First-principles data

GGA-PBE gives TiBr4 (C2/c) (+2.4% biaxial strain in the (001) plane) a mean electron mass of 3.55 electron masses.
SevenNet-0+D3(BJ) (machine-learned potential) gives LiAgAu2Cl8 (No. 2) a volume of 23 Å³ per atom.